Calculated properties

compound	case	theory	remark	result
zincblende gallium monoarsenide	As-site vacancy paired with H at an interstitial site, charge +1, spin 1/2, about Cs symmetry, nucleus: As with 4 Ga at 2.45 Å, 6.22 Å from the atom with the most spin	HSE06	this charge is never the stable one; the isotropic part lacks core polarization; in a test radical the isotropic part was over 25% off the all-electron value	principal ⁷⁵As hyperfine value (smallest in size) 47.4 MHz; principal ⁷⁵As hyperfine value (middle in size) 48.7 MHz; principal ⁷⁵As hyperfine value (largest in size) 64.2 MHz
the reaction CNH* → CN* + H* on Si/Ti-terminated C54-TiSi2(131) (axes a < b < c)	-	optB88-vdW//rev-vdW-DF2	not checked against measurements	reaction energy (each species adsorbed separately) 0.07 eV